Computed values

Calculations on a (1 0 1) slab of Fe2Pt3Ni in P4/mmm (slab thickness = 10.4 Å) with r2SCAN yield a work function φ of 4.59 eV. Calculations on a (1 1 0) slab of MoCoGa in F-43m (slab thickness = 5.9 Å) with HSE06 yield a work function φ of 4.35 eV. With r2SCAN+SOC, we obtain for a (11-20) slab of MoN2 in P-6m2 (slab thickness = 8.7 Å) a work function φ of 3.23 eV. With MGGAC, we obtain for a (1 1 0) slab of Ta4Mn in I4/m (slab thickness = 15.3 Å) a work function φ of 4.24 eV. With BEEF-vdW, we obtain for a (1 1 0) slab of Pd2NiTe2 in Ibam (slab thickness = 10.9 Å) a work function φ of 4.78 eV. Calculations on a (1 1 0) slab of LaAuCuGa2 in P4/nmm (slab thickness = 8.7 Å) with LDA yield a work function φ of 4.11 eV. With PBEsol, we obtain for the (10-10) surface of NiPo in P63/mmc (3.6 Å film) a work function φ of 3.99 eV. Calculations on a (10-10) slab of Ta2AgAl3 in P6_3/mmc (slab thickness = 9.0 Å) with PBEsol yield a work function φ of 4.34 eV. Calculations on a (1 1 0) slab of TiWMoAl in F-43m (slab thickness = 4.4 Å) with HSE06 yield a work function φ of 4.57 eV. Calculations on the (11-20) surface of Ti4C2AsP in P-6m2 (7.8 Å film) with PBEsol yield a work function φ of 4.05 eV. With r2SCAN, we obtain for the (100) surface of HfNi2Si2 in I4/mmm (7.4 Å film) a work function φ of 4.75 eV. With PBEsol, we obtain for selenium-site bismuth (next to 1 Sn and 2 Ta) in a sheet of TaSnSSe3 (x_Bi = 4.17%) (remark: doubtful) a work function φ of 5.20 eV. Calculations on a (001) film of MgHf4N5 (about 9 Å thick ({100} on the underlying cubic axes), with Cd for the outermost Mg) with optB86b-vdW yield a work function φ of 3.96 eV. Calculations on Pb substituting for Bi in a sheet of Bi2Sb2S3Te3 (1 in 4) with r2SCAN (remark: doubtful) yield a work function φ of 5.42 eV. Calculations on the (100) surface of TaAu5 in C2/m (17.9 Å film) with HSE06 yield a work function φ of 4.35 eV. With HSE06, we obtain for a (001)-oriented film of YPt4Ge (with a thickness of about 14 Å, orientation given in the ordered crystal's own axes) a work function φ of 3.87 eV. Calculations on a (11-20) slab of ZnNbF6 in P312 (slab thickness = 12.5 Å) with LDA (remark: doubtful) yield a work function φ of 5.21 eV. Calculations on a (001)-oriented film of La3Y2Au3 (with a thickness of about 11 Å, orientation given in the ordered crystal's own axes) with mBEEF yield a work function φ of 2.98 eV. Calculations on a (1 0 0) slab of HfPtNiZn in I-4m2 (slab thickness = 4.0 Å) with r2SCAN yield a work function φ of 4.26 eV. Calculations on a (1 1 0) slab of Ir5CoAl4 in P4/mmm (slab thickness = 6.3 Å) with HSE06 yield a work function φ of 4.94 eV. With PBEsol, we obtain for a (1 0 0) slab of ScAl2Si in I-4m2 (slab thickness = 9.7 Å) a work function φ of 3.92 eV. Calculations on a (0 1 0) slab of Y5ZrSb6 in C2/m (slab thickness = 6.4 Å) with HSEsol yield a work function φ of 3.56 eV. With r2SCAN+D3(BJ), we obtain for a (10-10) slab of CdCN2 in R-3m (slab thickness = 4.1 Å) a work function φ of 5.37 eV. With PBEsol, we obtain for a (0 0 1) slab of Pd3CuZn in Cmcm (slab thickness = 8.1 Å) a work function φ of 5.00 eV. With HSE06, we obtain for a (0 1 0) slab of Sc3NiZn2 in Cmmm (slab thickness = 13.7 Å) a work function φ of 3.93 eV. Calculations on a (1 1 0) slab of L21 TaCo2Al (slab thickness = 4.2 Å) with LDA yield a work function φ of 4.42 eV. Calculations on the (110) surface of GaGe2Bi in I-42d (8.5 Å film) with WC yield a work function φ of 4.30 eV. With HISS, we obtain for a (1 1 0) slab of Ca2ZnGa6 in C2/m (slab thickness = 10.1 Å) (remark: doubtful: the cells may differ in a second way, such as a distortion that only some of them made, so their differences needn't come from the stated change) a work function φ of 3.27 eV. Calculations on a (10-10) slab of Mn3Cu4Ge2 in P-62m (slab thickness = 6.0 Å) with PBEsol yield a work function φ of 4.49 eV. With BLYP, we obtain for a (101)-oriented film of BaRu2As2 (≈8-Å-thick layer with the outermost As substituted by Bi, indices in the ordered crystal's lattice basis) a work function φ of 3.85 eV. Calculations on a (1 0 0) slab of BaMgAg in I4/mmm (slab thickness = 4.7 Å) with r2SCAN yield a work function φ of 2.49 eV. Calculations on the (11-20) surface of LaCrAs2 in R-3m (8.0 Å film) with HSEsol yield a work function φ of 3.77 eV.